DFT results

monoclinic TaMo5 (space group C2/m, #12) / r²SCAN / spectral width of the indefinite-permittivity range 0.00 eV / ⟨ε_2^inter⟩ (800–2500 nm) 30
tetragonal YRuRhGe2 (space group I-4m2, #119) / r²SCAN / N(E_F) 0.35 per eV per atom